Computed values

[PBE-D3(BJ)] cancrinite-type SiO₂ at 8 bar and 346 K: E − E_quartz = 10.4 kJ/mol per T